DFT results

## pristine molybdenum (110) substrate, surface Mo atom (bonded to 10 Mo, and to C, O and Co of the adsorbate; 0.1 Å above the adsorbate-free surface's top heavy atom) beside the adsorbed product of the step Co(C5H5)(CO)* → Co(C5H5)* + CO* (earlier: CoCp(CO)2 dissociates at its bond to CO), 0.89 nm⁻² coverage
r2SCAN on r2SCAN+rVV10 geometries results
remark: the product may have lower forms
Q_Bader of Mo (ground state): 0.36 e
Mo Bader charge (core-hole state, incl. hole charge): -0.09 e